When InCoGaF<sub>6</sub> (indium cobalt gallium fluoride) in C2 is calculated with HSE06, the bulk modulus is 36 GPa.
We ran PET-OMat-S (machine-learned potential) on WCoPt<sub>6</sub> intermetallic in Fmmm and found that its bulk modulus is 246 GPa.
We ran PET-MAD-S 1.6 (machine-learned potential) on Rb<sub>3</sub>RhH<sub>6</sub> (rubidium rhodium hydride) in Fm-3m and found that its bulk modulus is 26 GPa.
When VCu intermetallic in Pm-3m is calculated with HSE12 (remark: doubtful: the cell is unstable against strain in DFT), the bulk modulus is 171 GPa.
We ran PBEsol on RuRh<sub>2</sub>Al<sub>3</sub> intermetallic in P-3m1 and found that its bulk modulus is 217 GPa.
When AsOF in P2<sub>1</sub> (starting from the P21 structure) is calculated with SevenNet-0+D3(BJ) (machine-learned potential), the bulk modulus is 13 GPa.
We ran MACE-MPA-0 (machine-learned potential) on WOs2Ni in P4/mmm (on the lattice of WFe2Ni) and found that its bulk modulus is 756 GPa.
We ran PET-OMat-S (machine-learned potential) on VMnIrNi intermetallic in Pmmm and found that its bulk modulus is 151 GPa.
We ran MACE-MPA-0 (machine-learned potential) on Y3Li4Ge4 in Immm and found that its bulk modulus is 62 GPa.
When YMnOTe<sub>2</sub> in C2/m is calculated with PET-OMat-S (machine-learned potential), the bulk modulus is 53 GPa.
When Zr<sub>4</sub>TiC<sub>4</sub> (zirconium titanium carbide) in I4/m is calculated with PET-OMat-S (machine-learned potential), the bulk modulus is 172 GPa.
We ran PET-OMat-S (machine-learned potential) on La<sub>4</sub>PdPt<sub>3</sub>Si<sub>4</sub> (lanthanum palladium platinum silicide) in P1 (P1 ordering) and found that its bulk modulus is 100 GPa.
We ran r2SCAN on Ca<sub>2</sub>Ir<sub>4</sub>ZnGe<sub>3</sub> (calcium iridium zinc germanide) in P-4m2 and found that its bulk modulus is 148 GPa.
We ran PET-OMat-S (machine-learned potential) on NbZrCoSi<sub>2</sub> (niobium zirconium cobalt silicide) in C2/m and found that its bulk modulus is 173 GPa.
We ran SevenNet-l3i5 (machine-learned potential) on BaPbSc<sub>4</sub>O<sub>8</sub> (barium lead scandium oxide) in Pm and found that its bulk modulus is 43 GPa.
When CsKPb<sub>2</sub>As<sub>2</sub> (cesium potassium lead arsenide) in P3m1 is calculated with PBEsol, the bulk modulus is 23 GPa.
When Ag<sub>3</sub>TlGa<sub>2</sub>S<sub>6</sub> (silver thallium gallium sulfide) in I-4 is calculated with PET-OMAD-S (machine-learned potential), the bulk modulus is 63 GPa.
When Fe2AgMg3 in P4/mmm is calculated with MACE-MPA-0 (machine-learned potential), the bulk modulus is 73 GPa.
We ran r2SCAN on Gd<sub>2</sub>Ag<sub>2</sub>In intermetallic in P4/mbm and found that its bulk modulus is 70 GPa.
We ran r2SCAN+rVV10 on gallium(II) bromide (GaBr<sub>2</sub>) in P-3m1 and found that its bulk modulus is 24 GPa.
We ran PBEsol on Fe<sub>3</sub>Pt<sub>4</sub>In intermetallic in Pmmm and found that its bulk modulus is 211 GPa.
We ran rVV10 on CrSeBr in C2/m and found that its bulk modulus is 32 GPa.
We ran PET-OMat-S (machine-learned potential) on molybdenum tetraboride (MoB<sub>4</sub>) in Immm and found that its bulk modulus is 248 GPa.
We ran MACE-MPA-0 (machine-learned potential) on CaCu2In in R-3m and found that its bulk modulus is 33 GPa.
We ran PBEsol on Ru<sub>2</sub>Pt<sub>4</sub>CoCu intermetallic in C222 and found that its bulk modulus is 274 GPa.
When C<sub>8</sub>H<sub>6</sub>S<sub>2</sub> in P2<sub>1</sub>/c is calculated with rVV10, the bulk modulus is 13 GPa.
We ran PBEsol on KRhSe<sub>2</sub> (potassium rhodium selenide) in R-3m and found that its bulk modulus is 58 GPa.
When Mg<sub>2</sub>Y<sub>2</sub>O<sub>5</sub> (magnesium yttrium oxide) in P6<sub>3</sub>/mmc (keeping the Mg<sub>2</sub>Sc<sub>2</sub>O<sub>5</sub> lattice) is calculated with MACE-MPA-0 (machine-learned potential), the bulk modulus is 213 GPa.
When V2Fe3Al in P4/mmm is calculated with PET-OMat-S (machine-learned potential), the bulk modulus is 186 GPa.
We ran HSE06+D3(BJ) on YTaS<sub>4</sub> (yttrium tantalum sulfide) in P2/m and found that its bulk modulus is 44 GPa.
When V3Nb3Ge2Si in P-62m is calculated with SevenNet-0 (machine-learned potential), the bulk modulus is 165 GPa.
When HfRh2P2 in P-3m1 is calculated with PET-OMat-S (machine-learned potential), the bulk modulus is 178 GPa.